Calculated properties

At the harmonic transition-state theory on rev-vdW-DF2 level, the reaction Ir(MeCp)(cod)* → Ir(cyclo[C(CH2)CHCHCHCH])(cod)* + H* on Ir(211) precovered with 7.7 NH per nm² (1.82 nm² cell, cod: 1,5-cyclooctadiene) (remark: this method missed its lab check on clean surfaces' barriers; may be too fast, as any rise to the separated fragments isn't counted) shows a log10 of the forward rate constant in s⁻¹ (200 °C) of -1.1, a log10 of the forward rate constant in s⁻¹ (300 °C) of 1.3, a log10 of the forward rate constant in s⁻¹ (400 °C) of 3.0 and a log10 of the reaction probability per collision from the gas (300 °C, if the layer doesn't block it) of -8.1.